Calculated properties

CuBiF₆ [R3̄, #148] was studied in hybrid DFT (HSE06), where its calculated least direct gap equals 2.20 eV and its calculated band gap with spin-orbit coupling equals 2.14 eV. Bi₂La₄TeSe [P2/m, #10] was studied in r²SCAN+rVV10, where its mean Bader basin volume (La) equals 24.8 Å³, its mean Bader basin volume (Bi) equals 45.5 Å³, its mean Bader basin volume (Te) equals 42.6 Å³ and its mean Bader basin volume (Se) equals 36.3 Å³. Sn₄AgMg₃Ba₂ [P4̄m2, #115] was studied in DFT (r2SCAN), where its mean interband ε2 from 800 to 2500 nm equals 17. Within r²SCAN+U shifted to the HSE06 gap, NaCrGe2O6 [C2/c] is found to have a refractive index at long wavelengths of 1.81, an electronic permittivity of 3.29, a refractive index at 589 nm of 1.84, a birefringence at long wavelengths of 0.033, a birefringence at 589 nm of 0.036 and a Abbe number of 41. Within r²SCAN+rVV10 shifted to the HSE06 gap, C₂₀H₁₆Cl₂O₄S₂ [P1̄, #2] is found to have an onset of direct absorption at 1 per μm of 4.22 eV, a calculated onset above band gap of 0.08 eV, an onset of direct absorption at 10 per μm of 4.22 eV, a direct absorption at 589 nm of 0.00 per μm and an efficiency of an ideal solar cell 0.5 μm thick by direct absorption of 0.0 %. Within DFT (r2SCAN), ScZnAl2 [Cmcm] is found to have a states at the Fermi level per eV per atom of its element (Sc 3d) of 0.52, a states at the Fermi level per eV per atom of its element (Zn 3d) of 0.011 and a states at the Fermi level per eV per atom of its element (Al 3p) of 0.19. Within DFT (r2SCAN), MoNpNaO₆ [P3̄1c, #163] is found to have a magnetic moment of 0.22 μB per atom. Within r²SCAN+rVV10, V₃O₂Te₄ [C2/m, #12] is found to have an elastic constant (C44) of 27.3 GPa, an elastic constant (C55) of 7.6 GPa, an elastic constant (C66) of 4.5 GPa, an elastic constant (C15) of 3.8 GPa, an elastic constant (C25) of 3.9 GPa and an elastic constant (C35) of 11.2 GPa. Within r²SCAN+U, Fe₆O₇F₅ [C2, #5] is found to have an other spins edge below the valence band top of 0.15 eV and an other spins edge above the conduction band bottom of 1.34 eV. Within r²SCAN+U, TlCaCrF6 [Imma] is found to have a site moments (Cr) of 2.39 μB. Al₂₈Ta [I4̄3m, #217] was studied in DFT (r2SCAN), where its interband ε2 (0.5 eV) equals 330, its interband ε2 (0.75 eV) equals 216, its interband ε2 (1 eV) equals 143, its interband ε2 (1.25 eV) equals 99, its interband ε2 (1.5 eV) equals 68 and its interband ε2 (2 eV) equals 31. Within DFT (r2SCAN), ScLiC [F4̄3m, #216] is found to have a volume of 12.5 Å³ per atom. Within DFT (r2SCAN), MoW₂Ta₃ [P4/mmm, #123] is found to have an elastic constant (C11) of 379 GPa, an elastic constant (C12) of 187 GPa, an elastic constant (C13) of 187 GPa, an elastic constant (C33) of 379 GPa, an elastic constant (C44) of 61.9 GPa and an elastic constant (C66) of 63.5 GPa. Within r²SCAN+U, PtFe₂Ba₄O₁₀ [Cmce, #64] is found to have a bulk over shear modulus of 2.35, a longitudinal sound speed of 4.86 km/s, a transverse sound speed of 2.53 km/s, a mean sound speed of 2.83 km/s, a Debye temperature of 345 K and a minimum lattice thermal conductivity of 0.92 W/(m K). PdTl₂BrCl₃ [Amm2, #38] was studied in r²SCAN+rVV10 shifted to the HSE06 gap, where its calculated onset above band gap equals 1.78 eV, its onset of direct absorption at 10 per μm equals 4.08 eV, its direct absorption at 589 nm equals 0.00 per μm and its efficiency of an ideal solar cell 0.5 μm thick by direct absorption equals 2.6 %. Within hybrid DFT (HSE06), ZnFrBr₃ [C2/m, #12] is found to have a calculated band gap of 4.84 eV.